DFT results

formula	symmetry	method	remark	magnetic moment per atom [μB/atom]
VFeRhPt	Pmmm, No. 47	r2SCAN meta-GGA	doubtful	0.42